Simulation summary

Within r2SCAN+rVV10, a lead-on-bismuth substitution (PbBi) in rhombohedral LaBiAl2O6 (lanthanum bismuth aluminum oxide) (R3) (1 of 4 replaced) is found to have a calculated widest gap near the Fermi level of 3.089 eV and a calculated gap between filled and empty levels of 0.279 eV.
A chlorine-on-selenium substitution (ClSe) in triclinic CdAl2S3Se (P1) (1 of 5 replaced) was studied in HSE06, where its calculated widest gap near the Fermi level equals 3.213 eV and its calculated gap between filled and empty levels equals 0.000 eV.
PdSi7O16 (P1) (far pair) was studied in HSEsol, where its calculated widest gap near the Fermi level equals 2.299 eV, its calculated gap between filled and empty levels equals 1.808 eV, its net spin moment of the cell equals 4 μB and its largest spin moment on one atom equals 0.782 μB.
Within MS-B86bl, S substituting for O (6-fold site) in K3NO3 (I4cm) (1 in 12) is found to have a calculated widest gap near the Fermi level of 1.978 eV and a calculated gap between filled and empty levels of 0.499 eV.
A chlorine-on-oxygen substitution (ClO) in rhombohedral Ba2MgB2O6 (R-3m) (1 of 24 replaced) was studied in PBEsol, where its calculated widest gap near the Fermi level equals 2.988 eV and its calculated gap between filled and empty levels equals 1.144 eV.
tetragonal AgAlTe2 (silver aluminum telluride) (I-42d) was studied in LDA, where its calculated widest gap near the Fermi level equals 0.993 eV and its calculated gap between filled and empty levels equals 0.993 eV. Experimentally, it has a band gap of 2.35 eV (chalcopyrite).
A germanium-on-bismuth substitution (GeBi) (site 2 of 2) in monoclinic CsRbBi2S4 (cesium rubidium bismuth sulfide) (C2) (doped with 25% germanium) was studied in HSE06, where its calculated widest gap near the Fermi level equals 2.447 eV and its calculated gap between filled and empty levels equals 0.000 eV.
Within HSE06, monoclinic LaAl3O6 (lanthanum aluminum oxide) (C2/c) is found to have a calculated widest gap near the Fermi level of 5.740 eV and a calculated gap between filled and empty levels of 5.740 eV.